At the HSE06 level, Tl2KRbBr4 in No. 10 shows a calculated bandgap of 4.1 eV.
According to HSE06, C5H7AgO2 in No. 14 has a calculated bandgap of 3.9 eV.